First-principles data

KLi3GeO4 (001) surface (space group P-1), O termination above O and Li, from the bulk band edges by HSE06 => electron affinity 0.89 eV
intermetallic Y11Ni4In9 (110) surface (space group Cmmm), a half layer of Y termination above YIn by r2SCAN => outer atoms move out from slab middle (Y) -0.03 Å
LiMg2RuH7 (space group P63/mmc), (0001) surface, ending in LiH over 3 H, from the bulk band edges by HSE06 => ionization energy 5.53 eV
SrW2O6 (strontium tungsten oxide) (space group C2/m), (001) slab, a half layer of Sr termination above 3 O by r2SCAN+U => outer atoms move out from slab middle (Sr) -0.47 Å
strontium metagermanate (space group P-1), Er_Sr defect, 2i, frac. coords. 0.42 0.85 0.34, growth conditions minimizing the defect's E_form by r2SCAN with HSE06 band edges => formation energy with Fermi level in mid gap -0.32 eV
Y2(CO3)3 (space group I213), interstitial Y by r2SCAN with HSE06 band edges (remark: further charges may be stable) => zero phonon line (hole capture at charge +1) 4.19 eV, relaxation energy (hole capture at charge +1) 2.88 eV, emission peak if radiative (hole capture at charge +1) 1.30 eV, emission width at 300 K (hole capture at charge +1) 1.10 eV
half-Heusler ZrRhSb, Te_Sb defect by r2SCAN with HSE06 band edges (remark: further charges may be stable) => transition level above valence band (+1/0) 1.49 eV, transition level below conduction band (+1/0) 0.05 eV
InGaS3 (space group Cmc21) by r2SCAN+rVV10 => energy above hull 0.0 meV/atom, cohesive energy 3.78 eV/atom, density 4.18 g/cm³
YMoC2 (yttrium molybdenum carbide) (space group Pnma), (101) slab, Y termination above C and Y by r2SCAN => outer atoms move out from slab middle (Y) -0.20 Å
BiInS3 (space group P21/m), (101) surface, ending in S over S and In, from the bulk band edges by HSE06 => ionization energy 6.54 eV
CuGa3P2Se2 (001) surface (space group P-4m2), a half layer of Cu termination above Se, from the bulk band edges by HSE06 => ionization energy 5.20 eV
Cd2SeS (space group P3m1), S on Cd's site, site 1b at 1/3 2/3 0.48 by HSE06 => transition level above valence band (-1/-2) 1.54 eV, transition level below conduction band (-1/-2) 0.19 eV